{"formula": "Sr interstitial in hydrogenated amorphous silicon nitride (a-SiN:H, 20 at.% H)", "case": "mean over cells' lowest sites", "xc": "PBEsol on r2SCAN geometries", "remark": "not checked against measurements; the glass is a bond-switching model; the guest binds to a flaw of the glass in some cells; a charge between them is left out, as it didn't stay on the guest", "charge-state transition level (2+/0) referenced to the VBM [eV]": 1.58}
{"formula": "baddeleyite-type hafnium oxide", "case": "Tc replacing Hf, in its lowest form at each charge", "xc": "HSE06 hybrid DFT", "remark": "not checked against measurements", "charge-state transition level (+/0) referenced to the VBM [eV]": 1.91, "pressure coefficient of the (+1/0) transition level relative to the valence band maximum [meV/GPa]": 28, "pressure coefficient of the depth of the (+1/0) charge transition level below the conduction band edge [meV/GPa]": -28}
{"formula": "cubic indium phosphide", "sg": "F4̄3m", "case": "complex of N replacing P and H at an interstitial site, in its lowest form at each charge", "xc": "HSE06 hybrid DFT", "charge-state transition level (+/0) referenced to the VBM [eV]": 1.30, "pressure coefficient of the (+1/0) transition level relative to the valence band maximum [meV/GPa]": -11, "pressure coefficient of the depth of the (+1/0) charge transition level below the conduction band edge [meV/GPa]": 100}
{"formula": "O interstitial in 1:1:2 (In:Ga:Zn) amorphous In-Ga-Zn oxide", "case": "at a site where it rests at charge 0 as a peroxide ion, with O bonded to In at 2.17 Å, Zn at 2.25 Å, In at 2.31 Å, and O bonded to Zn at 1.95 Å, In at 2.12 Å", "xc": "HSE06 hybrid DFT", "remark": "a learned potential made the glass; not checked against measurements, and a related check on crystals missed; one site in one model", "charge-state transition level (0/2−) referenced to the VBM [eV]": 1.27}
{"formula": "hexagonal lanthanum oxide", "sg": "P3̄m1", "case": "O vacancy, on the O site with 6 La neighbours at a mean 2.73 Å, net spin 0 μB at charge +2 and 1 μB at charge +1, in a metastable form at charge +2", "xc": "r2SCAN meta-GGA", "remark": "this method missed its lab check", "charge-state transition level (2+/+) referenced to the VBM [eV]": 2.38, "charge-state transition level (2+/+) under the CBM [eV]": 1.84}
{"formula": "free-standing 2H-MoTe₂ monolayer with an adsorbed Bi atom", "xc": "rev-vdW-DF2", "remark": "such values missed their lab check", "charge-state transition level (+/0) referenced to the VBM [eV]": 0.21, "donor ionization energy (+/0) [eV]": 0.89, "(+1/0) charge transition level relative to the vacuum level [eV]": -4.87, "acceptor ionization energy (0/−) [eV]": 0.99, "charge-state transition level (0/−) under the CBM [eV]": 0.12, "(0/-1) charge transition level relative to the vacuum level [eV]": -4.09}
{"formula": "B-niobium pentoxide", "sg": "C2/c", "case": "Ru replacing Nb", "xc": "r2SCAN with HSE06 band edges", "remark": "less sure for a partly filled d or f shell; the host's gap is unsure", "charge-state transition level (2−/3−) referenced to the VBM [eV]": 3.51, "charge-state transition level (2−/3−) under the CBM [eV]": 0.55}
{"formula": "a vacancy of Pd in free-standing monolayer PdSe2 (pentagonal)", "xc": "r2SCAN+rVV10", "remark": "such values missed their lab check", "charge-state transition level (−/2−) referenced to the VBM [eV]": 2.14, "charge-state transition level (−/2−) under the CBM [eV]": -0.53, "(-1/-2) charge transition level relative to the vacuum level [eV]": -3.48}
{"formula": "free-standing 2H-MoS₂ monolayer with an adsorbed Ge atom", "xc": "HSE06 hybrid DFT", "remark": "the carrier is lower when delocalised; such values missed their lab check", "acceptor ionization energy (0/−) [eV]": 2.69, "charge-state transition level (0/−) under the CBM [eV]": -0.47, "(0/-1) charge transition level relative to the vacuum level [eV]": -3.68}
{"formula": "wurtzite aluminum nitride", "sg": "P6₃mc", "case": "Al vacancy, net spin 2 μB at charge +1 and 3 μB at charge 0", "xc": "HSE06 hybrid DFT", "remark": "may be a broken-symmetry spin state", "charge-state transition level (+/0) referenced to the VBM [eV]": 1.01, "donor ionization energy (+/0) [eV]": 4.59}
{"formula": "ferroelectric lithium niobate", "sg": "R3c", "case": "Mo at an interstitial site", "xc": "HSE06 hybrid DFT", "remark": "a lower state may be missing; less sure for a partly filled d or f shell; the host's gap is unsure; the guest may have taken a host atom's site; this method missed its lab check", "charge-state transition level (4+/3+) referenced to the VBM [eV]": 3.16, "charge-state transition level (4+/3+) under the CBM [eV]": 2.07, "charge-state transition level (3+/2+) referenced to the VBM [eV]": 4.09, "charge-state transition level (3+/2+) under the CBM [eV]": 1.14}
{"formula": "zinc-blende boron arsenide", "case": "H replacing As", "xc": "G₀W₀@r2SCAN + r2SCAN relaxation energies", "remark": "a lower state may be missing; not converged with the cell's size; not checked against measurements", "acceptor ionization energy (0/−) [eV]": 1.43}
{"formula": "cubic diamond (carbon)", "case": "Zr at a substitutional site", "xc": "DD-RSH-CAM", "remark": "less sure for a partly filled d or f shell; not converged with the cell's size", "acceptor ionization energy (0/−) [eV]": 4.94, "charge-state transition level (0/−) under the CBM [eV]": 0.62}
{"formula": "zinc-blende Ge₀.₅Si₀.₅", "sg": "F4̄3m", "case": "Pt replacing Si", "xc": "G₀W₀@r2SCAN + r2SCAN relaxation energies", "remark": "spin-orbit coupling matters here, and is left out; less sure for a partly filled d or f shell; not converged with the cell's size; not checked against measurements", "acceptor ionization energy (0/−) [eV]": 0.83}
{"formula": "ordered Sc₀.₁₂₅Al₀.₈₇₅N", "sg": "Cm", "case": "Y replacing Sc, an ordered alloy", "xc": "DD-RSH-CAM", "charge-state transition level (2+/+) referenced to the VBM [eV]": 0.33, "charge-state transition level (2+/+) under the CBM [eV]": 5.68, "charge-state transition level (+/0) referenced to the VBM [eV]": 1.06, "donor ionization energy (+/0) [eV]": 4.96}
{"formula": "4H-silicon carbide", "sg": "P6₃mc", "case": "complex of B replacing Si and the Si vacancy, on the hexagonal site of Si and the hexagonal site of Si, net spin 2 μB at charge -1 and 3 μB at charge -2, in a metastable form at charge -1", "xc": "HSE06 hybrid DFT", "remark": "may be a broken-symmetry spin state; the spin is unsure; the pair isn't bound at some charges", "charge-state transition level (−/2−) referenced to the VBM [eV]": 1.76, "charge-state transition level (−/2−) under the CBM [eV]": 1.38}
{"formula": "cubic aluminum antimonide", "case": "Fe at an interstitial site", "xc": "r2SCAN+rVV10 with HSE06 band edges", "remark": "a lower state may be missing; spin-orbit coupling matters here, and is left out; less sure for a partly filled d or f shell", "charge-state transition level (+/0) referenced to the VBM [eV]": 0.94, "donor ionization energy (+/0) [eV]": 0.81, "acceptor ionization energy (0/−) [eV]": 1.63, "charge-state transition level (0/−) under the CBM [eV]": 0.13}
{"formula": "rutile titanium dioxide", "case": "B replacing O", "xc": "HSE06 hybrid DFT", "remark": "an unsure finite-size correction; the host's gap is unsure", "charge-state transition level (5+/4+) referenced to the VBM [eV]": 3.32, "charge-state transition level (5+/4+) under the CBM [eV]": 0.08}
{"formula": "Mn on Zr's site in free-standing monolayer 1T-ZrS2", "xc": "HSE06 hybrid DFT", "remark": "the defect holds the carrier little better than the perfect sheet does; one charge is never the lowest in HSE06 (negative U); such values missed their lab check", "charge-state transition level (+/0) referenced to the VBM [eV]": 0.01, "donor ionization energy (+/0) [eV]": 2.04, "(+1/0) charge transition level relative to the vacuum level [eV]": -7.09}
{"formula": "hexagonal gallium nitride", "case": "Ti at an interstitial site, net spin 0 μB at charge +4 and 1 μB at charge +3", "xc": "r2SCAN meta-GGA", "remark": "this method missed its lab check", "charge-state transition level (4+/3+) referenced to the VBM [eV]": 0.37, "charge-state transition level (4+/3+) under the CBM [eV]": 2.00}
{"formula": "alpha-silicon nitride", "sg": "P31c", "case": "H replacing N, on the 2a site with 3 Si neighbours at a mean 1.73 Å", "xc": "HSE06 hybrid DFT", "remark": "the carriers may be the host's own; a charge may not be stable; the host's gap may be too narrow", "charge-state transition level (2−/4−) referenced to the VBM [eV]": 5.75, "charge-state transition level (2−/4−) under the CBM [eV]": 0.38}
{"formula": "InGaZnO4", "sg": "P2/m", "case": "Re on Ga's site, with its cations ordered, net spin 0 μB at charge +4 and 1 μB at charge +3", "xc": "DD-r2SCAN", "remark": "an unsure charge correction", "charge-state transition level (4+/3+) referenced to the VBM [eV]": 1.03, "charge-state transition level (4+/3+) under the CBM [eV]": 3.05}
{"formula": "Cl adatom on free-standing monolayer GaSe", "xc": "r2SCAN+rVV10", "remark": "such values missed their lab check", "charge-state transition level (+/0) referenced to the VBM [eV]": 1.11, "donor ionization energy (+/0) [eV]": 1.48, "(+1/0) charge transition level relative to the vacuum level [eV]": -4.98, "acceptor ionization energy (0/−) [eV]": 1.39, "charge-state transition level (0/−) under the CBM [eV]": 1.20, "(0/-1) charge transition level relative to the vacuum level [eV]": -4.69}
{"formula": "zirconia", "sg": "Pca2₁", "case": "La replacing Zr", "xc": "DD-RSH-CAM", "remark": "less sure for a partly filled d or f shell; this method missed its lab check", "charge-state transition level (+/−) referenced to the VBM [eV]": 1.64, "charge-state transition level (+/−) under the CBM [eV]": 4.83}
{"formula": "single interstitial Cu atom in a-Ta₃N₅", "case": "mean over cells' lowest sites", "xc": "HSE06 on r2SCAN geometries", "remark": "not checked against measurements; a learned potential made the glass", "charge-state transition level (2+/+) referenced to the VBM [eV]": 0.88}
{"formula": "diamond-cubic Ge", "sg": "Fd-3m", "case": "interstitial As", "xc": "G₀W₀@r2SCAN + r2SCAN relaxation energies", "remark": "an unsure finite-size correction; a lower state may be missing; spin-orbit coupling matters here, and is left out; a charge may not be stable; not converged with the cell's size; not checked against measurements", "charge-state transition level (+/0) referenced to the VBM [eV]": 0.45, "acceptor ionization energy (0/−) [eV]": 0.45}
{"formula": "magnesium oxide", "sg": "Fm3̄m", "case": "Bi replacing Mg", "xc": "DD-RSH-CAM", "remark": "spin-orbit coupling matters here, and is left out; a charge may not be stable; the host's gap may be too wide", "charge-state transition level (3+/2+) referenced to the VBM [eV]": 3.05, "charge-state transition level (3+/2+) under the CBM [eV]": 5.48, "charge-state transition level (2+/+) referenced to the VBM [eV]": 3.09, "charge-state transition level (2+/+) under the CBM [eV]": 5.44, "charge-state transition level (+/0) referenced to the VBM [eV]": 7.33, "donor ionization energy (+/0) [eV]": 1.20}
{"formula": "cubic Y2O3", "sg": "Ia-3", "case": "Ca on Y's site, on the 8a site with 6 O neighbours at a mean 2.28 Å", "xc": "HSE06 hybrid DFT", "remark": "a lower state may be missing; a charge may not be stable; the carriers may be the host's own; the host's gap may be too narrow; not checked against measurements", "charge-state transition level (+/0) referenced to the VBM [eV]": 0.53, "donor ionization energy (+/0) [eV]": 5.12}
{"formula": "interstitial Ga in p-OSG (SiCOH), CH3/Si = 2/3", "case": "mean over cells' lowest sites", "xc": "PBEsol on r2SCAN geometries", "remark": "not checked against measurements; the glass is a bond-switching model", "charge-state transition level (+/0) referenced to the VBM [eV]": 4.06}
{"formula": "tetragonal rutile tin dioxide", "case": "Mo at an interstitial site", "xc": "G₀W₀@r2SCAN + r2SCAN relaxation energies", "remark": "a lower state may be missing; less sure for a partly filled d or f shell; an unsure finite-size correction; the host's gap may be too narrow; the guest may have taken a host atom's site; not converged with the cell's size; not checked against measurements", "charge-state transition level (6+/5+) referenced to the VBM [eV]": 0.38}
{"formula": "wurtzite cadmium selenide", "sg": "P6₃mc", "case": "Ni at an interstitial site", "xc": "DD-RSH-CAM", "remark": "a lower state may be missing; spin-orbit coupling matters here, and is left out; less sure for a partly filled d or f shell; this method missed its lab check", "charge-state transition level (2+/+) referenced to the VBM [eV]": 1.59, "charge-state transition level (2+/+) under the CBM [eV]": 0.51}
{"formula": "arsenic triselenide", "sg": "C2/m", "case": "O replacing Se, on the 4i site with 3 As neighbours at a mean 2.64 Å", "xc": "DD-RSH-CAM", "remark": "a lower state may be missing; a charge may not be stable; this method missed its lab check", "charge-state transition level (0/2−) referenced to the VBM [eV]": 0.67, "charge-state transition level (0/2−) under the CBM [eV]": 0.27}